First-principles data

AlN (aluminum nitride), zirconium–oxygen defect pair (Zr(Al)–O(N)), charge 0, spin 1, about Cs symmetry, nucleus: Al with 4 N at 1.84 to 1.90 Å, 3.26 Å from the atom with the most spin, mean of 2 alike by DD-PBE0 on HSE06 geometries (remark: the ground state is unsure; the sign means little, as η is near 1) -> quadrupole coupling constant CQ(²⁷Al) -2.59 MHz